formula & functional & lowest optical phonon at the zone centre (negative if imaginary) [cm⁻¹] \\
\hline
2H-tungsten diselenide & DFT-LDA & 25.46 \\